MS1 predicts that In-site Ga (Ga_In) (next to 1 As and 3 Sb) in ordered In0.75Al0.25As0.5Sb0.5 (space group R3m, No. 160) (1 out of 12) has a calculated ε(lowest unoccupied) − ε(highest occupied) of 0.000 eV.